GGA-PBEsol run on Hf₂S₃O in P2₁, no. 4 finished: calculated bandgap = 1.28 eV
DFT-LDA run on CoPd₃Ni₂ in Amm2, no. 38 finished: calculated bandgap = 0.00 eV